DFT results

1. As2 Mo3 P6 W1 [Cm, no. 8], neutral antisite Mo on the P sublattice (site 3 of 6), 36-atom cell: r²SCAN+SOC density of states within about 0.4 eV of the Fermi level 0.238 states/eV per atom
2. Au3 Ba2 Ge4 Mg1 [P4̄m2, no. 115], Ga dopant on a Ge site (site 1 of 3), 1 in 16: r²SCAN+D3(BJ)-ATM+SOC density of states within about 0.4 eV of the Fermi level 0.362 states/eV per atom
3. Ti₂AlC MAX phase [P6₃/mmc, no. 194]: TM density of states within about 0.4 eV of the Fermi level 0.387 states/eV per atom
4. Fe1 Ni4 Pd2 Pt1 [Pmmm, no. 47]: DFT (PBEsol) density of states within about 0.4 eV of the Fermi level 1.208 states/eV per atom, spin polarisation near the Fermi level -41.67 %, largest spin moment on one atom 3.005 μB